Crystal; System; Functional; Remark; Equilibrium charge state over the entire bandgap of amorphous InGaZnO4 [e]
O vacancy with added F near the amorphous Al2O3/amorphous InGaZnO4 interface; 0.4 Å into the amorphous Al2O3 from interface 2; r2SCAN; "one site in one model; shallow levels aren't counted"; 1